Simulation summary

PET-OMat-S (machine-learned potential) gives monoclinic Ag4Zn4Pt (Cm) a shear modulus (Hill average) of 21.67 GPa, a Young's modulus (Hill average) of 60.23 GPa, a highest zone-centre vibration of the computed cell of 191.9 cm⁻¹, a Poisson's ratio (Hill average) of 0.389, a longitudinal speed of sound in a polycrystal of 3.439 km/s and a transverse speed of sound in a polycrystal of 1.464 km/s.